- cubic zinc monosulfide, zinc-site cobalt, 25% Co: DD-r2SCANH computed largest eigenvalue gap in the neighborhood of the Fermi level 3.391 eV, computed electronic gap between occupied and empty levels 3.391 eV, total magnetization of the cell 3 Bohr magnetons, max. atomic spin moment m$_s$ 2.619 Bohr magnetons [expt.: undoped ZnS (zinc blende, F-43m): band gap 3.7 eV]
- LaScNi$_2$Ga$_2$ in P$\bar{3}$m1: PBEsol lowest zone-centre optic mode frequency (negative when imaginary) 76.56 cm-1